{"compound": "hydroxylated hexagonal La2O3(0001) with a surface OH concentration of 10.0 × 10¹⁴ cm⁻²", "system": "C atom (in C8H24N4Ta; bonded to 3 H and N; one of 8 alike) of the adsorbed product of the step O-H* + Ta(NMe2)5 → O-Ta(NMe2)4* + HNMe2, coverage 0.83 × 10¹⁴ cm⁻²", "method": "r²SCAN ΔSCF on r²SCAN+rVV10 geometries", "remark": "not checked against measurements; one of several forms of this termination; the surface is metastable, as it has a lower form; the product may have lower forms", "initial-state part of the C 1s shift (relative to C bonded to 3 H and N in gaseous Ta(NMe2)5) [eV]": -0.49}
{"compound": "SiO2 (amorphous, dried, strained and exposed Si, free OH: 1.4/nm²)", "system": "C atom (bonded to H and 2 C; one of 5 alike) of intact adsorbed benzaldehyde, coverage 0.69 × 10¹⁴ cm⁻²", "method": "r²SCAN ΔSCF on r²SCAN+rVV10 geometries", "remark": "not checked against measurements; one small patch, and a learned potential made the glass; the surface is metastable, as it has a lower form; at best metastable, as a reacted form is lower", "initial-state part of the C 1s shift (relative to C bonded to H and 2 C in gaseous benzaldehyde, a mean over 5 such atoms) [eV]": 1.34}
{"compound": "bare AlN(10-10)", "system": "C atom (bonded to 2 C and F) of intact adsorbed hexafluorobutadiene, coverage 1.08 per nm²", "method": "r²SCAN ΔSCF on r²SCAN+rVV10 geometries", "remark": "not checked against measurements; at best metastable, as a reacted form is lower", "initial-state part of the C 1s shift (relative to C bonded to 2 C and F in gaseous C4F6) [eV]": -0.34}
{"compound": "clean Co(0001)", "system": "C atom (in CH3Zn; bonded to 3 H and Zn) of reacted ZnMe2 (split into CH3Zn (on Co) and CH3 (on Co)), coverage 1.19 × 10¹⁴ cm⁻²", "method": "r²SCAN ΔSCF on r²SCAN+rVV10 geometries", "remark": "not checked against measurements; other products may be lower", "initial-state part of the C 1s shift (relative to C bonded to 3 H and Zn in gaseous ZnMe2, after adding the adsorbate-free surface's work function) [eV]": 0.64}